Calculated properties

Zn7S5Te2 [No. 160]; DFT (PBEsol); elastic stiffness constant C33 127.0 GPa; elastic stiffness constant C44 25.34 GPa; ν (Hill average) 0.303; longitudinal acoustic velocity (polycrystalline average) 4.725 km s⁻¹; transverse wave speed c_T in a polycrystalline solid 2.514 km s⁻¹; elastic-constant Debye temperature T_D 300.5 K
HfSc2B6 [No. 191]; DFT (PBEsol); elastic stiffness constant C33 416.2 GPa; elastic stiffness constant C44 228.4 GPa; ν (Hill average) 0.120; longitudinal acoustic velocity (polycrystalline average) 9.093 km s⁻¹; transverse wave speed c_T in a polycrystalline solid 5.974 km s⁻¹; elastic-constant Debye temperature T_D 911.1 K
ZrSn2S3Se3 [No. 156]; rVV10; elastic stiffness constant C33 36.58 GPa; elastic stiffness constant C44 10.27 GPa; ν (Hill average) 0.262
TiRuCoP2 [No. 119]; DFT (PBEsol); elastic stiffness constant C33 390.0 GPa; elastic stiffness constant C44 33.31 GPa; direction-averaged ω_p 4.156 eV; intraband plasma frequency ω_p (E ∥ ab) 3.558 eV; Drude ħω_p (c-axis component) 5.147 eV; orientation-averaged ρλ product 12.09 10⁻¹⁶ Ω m²
Y2NBi [P4/nmm]; DFT (PBEsol); elastic stiffness constant C33 134.8 GPa; elastic stiffness constant C44 21.17 GPa; ν (Hill average) 0.312
KGeAs [No. 156]; PBEsol+D3; elastic stiffness constant C33 51.71 GPa; elastic stiffness constant C44 20.70 GPa; ν (Hill average) 0.255; longitudinal acoustic velocity (polycrystalline average) 4.027 km s⁻¹; transverse wave speed c_T in a polycrystalline solid 2.311 km s⁻¹; elastic-constant Debye temperature T_D 257.6 K
Sc2ZrGaN [No. 123]; DFT (PBEsol); elastic stiffness constant C33 304.8 GPa; elastic stiffness constant C44 77.94 GPa; direction-averaged ω_p 3.771 eV; intraband plasma frequency ω_p (E ∥ ab) 3.613 eV; Drude ħω_p (c-axis component) 4.068 eV; orientation-averaged ρλ product 15.52 10⁻¹⁶ Ω m²
CsPbGaCl6 [No. 149]; DFT (PBEsol); elastic stiffness constant C33 13.56 GPa; elastic stiffness constant C44 5.77 GPa; ν (Hill average) 0.369; longitudinal acoustic velocity (polycrystalline average) 2.436 km s⁻¹; transverse wave speed c_T in a polycrystalline solid 1.109 km s⁻¹; elastic-constant Debye temperature T_D 114.5 K
Rb2CaMgSb2 [No. 115]; DFT (PBEsol); elastic stiffness constant C33 32.02 GPa; elastic stiffness constant C44 8.46 GPa; ν (Hill average) 0.262; longitudinal acoustic velocity (polycrystalline average) 3.189 km s⁻¹; transverse wave speed c_T in a polycrystalline solid 1.812 km s⁻¹; elastic-constant Debye temperature T_D 181.1 K
MoNi3Al2 [No. 123]; DFT (PBEsol); elastic stiffness constant C33 234.3 GPa; elastic stiffness constant C44 149.9 GPa; ν (Hill average) 0.310; longitudinal acoustic velocity (polycrystalline average) 6.493 km s⁻¹; transverse wave speed c_T in a polycrystalline solid 3.408 km s⁻¹; elastic-constant Debye temperature T_D 495.4 K
Zn2ZrTiO6 [R3]; PBE0+SOC; elastic stiffness constant C33 283.9 GPa; elastic stiffness constant C44 78.02 GPa; ν (Hill average) 0.319; longitudinal acoustic velocity (polycrystalline average) 7.456 km s⁻¹; transverse wave speed c_T in a polycrystalline solid 3.841 km s⁻¹; elastic-constant Debye temperature T_D 577.5 K
ThOsH6 [No. 166]; PBEsol+SOC; elastic stiffness constant C33 151.8 GPa; elastic stiffness constant C44 53.81 GPa; ν (Hill average) 0.256; longitudinal acoustic velocity (polycrystalline average) 4.275 km s⁻¹; transverse wave speed c_T in a polycrystalline solid 2.449 km s⁻¹; elastic-constant Debye temperature T_D 399.9 K